Calculated properties

With r²SCAN, we obtain for the (111) facet of melilite-type Sr2MgGe2O7 a γ_surf of 1.06 J m⁻². Calculations on the (11-1) facet of rhombohedral Mg18Zn8TiO27 (R-3m) with r²SCAN yield a γ_surf of 0.94 J m⁻². With r²SCAN, we obtain for the (121) facet of triclinic Ba8BiRh7F40 (P-1) (remark: may be polar) a γ_surf of 0.70 J m⁻². Calculations on the (01-15) facet of rhombohedral Zr2BN (R-3m) with r²SCAN yield a γ_surf of 2.28 J m⁻². Calculations on the (101) facet of orthorhombic ZrMoSi (Pnma) with r²SCAN yield a γ_surf of 2.35 J m⁻². With r²SCAN, we obtain for the (111) facet of LTT La2CoO4 a γ_surf of 1.01 J m⁻². With r²SCAN, we obtain for the (190) surface of Y2AlH2 (Cmcm) a γ_surf of 1.03 J m⁻². Calculations on the (120) surface of orthorhombic ZnSnN2 (Pna21) with r²SCAN yield a γ_surf of 1.58 J m⁻². With r²SCAN, we obtain for the (100) facet of orthorhombic dilithium metasilicate (Li2SiO3) (Cmc21) a γ_surf of 0.69 J m⁻². Calculations on the (100) facet of orthorhombic Nd3Ni2Sn7 (Cmmm) (NSP calculation) with r²SCAN yield a γ_surf of 0.82 J m⁻². With r2SCAN+rVV10, we obtain for the (10-2) facet of monoclinic MgGa(HAsO4)(AsO4)·2H2O (P21) (remark: perhaps lowered by a distortion) a γ_surf of 0.84 J m⁻². With r2SCAN+rVV10, we obtain for the (100) facet of tetragonal Si2BAs (I-42d) a γ_surf of 1.74 J m⁻². Calculations on the (110) surface of Ho2InSe (P4/nmm) with r²SCAN yield a γ_surf of 0.65 J m⁻². With r²SCAN, we obtain for the (111) facet of tetragonal Hf5TaGe4 (P4/m) a γ_surf of 2.05 J m⁻². Calculations on the (13-41) surface of Nb3W5 (R-3m) with r²SCAN yield a γ_surf of 3.35 J m⁻². With PBEsol, we obtain for the (201) facet of lautite (CuAsS) a γ_surf of 0.47 J m⁻².